compound & symmetry & system & theory & remark & defect formation energy [eV] \\
\hline
Fe3Co3Ga2 & Pmmm, no. 47 & Ga_{Fe}⁰ (next to 6 Co and 2 Fe), 32-atom supercell, referenced to the pure elements & r²SCAN & - & 0.2 \\
Rb5RhSeO2 & P4/mmm, no. 123 & V_{Rb}⁰ (13-fold site), 36-atom supercell, referenced to the pure elements & BLYP & doubtful: it includes the strain energy of another functional's geometry & 1.3 \\
In6AlAs6Sb & R3m, no. 160 & As_{In}⁰ (site 3 of 6), 42-atom supercell, referenced to the pure elements & r²SCAN & - & 1.3 \\
Sn5Ge9Si2 & Cm, no. 8 & Sn_{Ge}⁰ (site 7 of 9), 48-atom supercell, referenced to the pure elements & GGA-PBEsol & doubtful: it relaxed to a cell whose proportions differ from the given one's by over 8% & 0.0 \\
Na4CdAs2 & R-3m & neutral Na vacancy (9-fold site), 28-atom cell, from the pure elements & PET-OMat-S (machine-learned potential) & - & 1.5 \\
YNiZn11 & P-1 & neutral Ni-on-Zn antisite (next to 10 Zn), 26-atom cell, from the pure elements & optB88-vdW & doubtful: it includes the strain energy of another functional's geometry & -0.6 \\
In4Ga4Se7Te & Pm & neutral O interstitial, 32-atom cell, from the pure elements & r²SCAN+D3(BJ)-ATM & - & -2.3 \\
Y5Sc3Sb8 & R-3m, no. 166 & Sc_{Y}⁰ (site 2 of 3), 32-atom supercell, referenced to the pure elements & PET-OMat-S (machine-learned potential) & - & 0.4 \\
Sc2PAs & R-3m, no. 166 & V_{P}⁰, 28-atom supercell, referenced to the pure elements & HSE & doubtful: it includes the strain energy of another functional's geometry & 3.4 \\
PtNi2CuAl4 & Pmmm, no. 47 & Cu_{Al}⁰, 32-atom supercell, referenced to the pure elements & HSE & doubtful: it includes the strain energy of another functional's geometry & 1.0 \\
SrCuInSe3 & P21/m, no. 11 & V_{Cu}⁰, 24-atom supercell, referenced to the pure elements & GGA-PBEsol & - & 0.5 \\
Zr2PbO2 & I4/mmm, no. 139 & V_{Pb}⁰, 25-atom supercell, referenced to the pure elements & GGA-PBEsol & - & 1.7 \\
Pt2SSe3 & P3m1, no. 156 & V_{S}⁰, 24-atom supercell, referenced to the pure elements & MACE-MPA-0 (machine-learned potential) & doubtful: it includes the strain energy of another functional's geometry & 1.3 \\
Sc2NiIn8 & P4/mmm, no. 123 & B_{i}⁰, 33-atom supercell, referenced to the pure elements & PET-MAD-S 1.6 (machine-learned potential) & - & 1.9 \\
Sn2Ge6Se7Te & Pm, no. 6 & V_{Ge}⁰ (site 3 of 6), 32-atom supercell, referenced to the pure elements & MS0 & doubtful: it includes the strain energy of another functional's geometry & 1.0 \\
SrPdP & P-6m2, no. 187 & Pd_{i}⁰, 24-atom supercell, referenced to the pure elements & SCAN+rVV10 & doubtful: it includes the strain energy of another functional's geometry & 0.8 \\